Calculated properties

* SbSc2Te [Pmma, No. 51], spin-orbit: if heavy: the Boltzmann equation for a metal (r²SCAN, scaled by Ziman's formula, with PBEsol's spin-orbit correction) r2SCAN Ziman electron-phonon resistivity at 77 K, SOC-corrected where applicable 3.25 micro-ohm cm